Simulation summary

Compound  System  Functional  Ge-Cl distance (breaking bond) [angstrom]  Bond order (Mayer) of the Ge–Cl bond undergoing cleavage  Al-C distance (breaking bond) [angstrom]  Bond order (Mayer) of the Al–C bond undergoing cleavage  Length of the developing germanium–carbon bond [angstrom]  MBO(Ge···C) for the bond being formed
the transition state of the gas-phase ligand exchange GeCl(CH3)3 + Al(CH3)3 → Ge(CH3)4 + Al(CH3)2Cl  singlet path  ωB97X-D3(BJ)  2.58  0.42  2.05  0.74  2.62  0.32